Within rev-vdW-DF2, the surface reaction HCOOH_ads → HCO_ads + OH_ads over Rh(211) is found to have a C-O distance in the transition state (breaking bond) of 1.98 Å, a magnitude of the transition state's imaginary frequency (rigid slab) of 281 cm-1, a net Bader charge on the adsorbate in the transition state of -0.54 e and a zero-point correction to the forward barrier of -0.07 eV.